Q: What does DFT (LDA) give for R-stacked bilayer MoSe2 halfway between the AbA BcB and AbA CaC stackings (sites labeled bottom to top, uppercase for anions, external vertical electric field D/ε0, upward taken as positive, frozen geometry) (remark: not checked against measurements)?
A: The total energy minus that of AbA BcB stacking in an applied vertical field of 2 V/nm is 19.68 meV per unit cell.

Task: estimate the r2SCAN-D4//ωB97X-D3(BJ) result for the gas-phase dissociative electron attachment e⁻ + ZnEt(SiMe3) → Zn(SiMe3)⁻ + C2H5 (remark: not checked against measurements).
Answer: thermodynamic threshold energy at 0 K 1.72 eV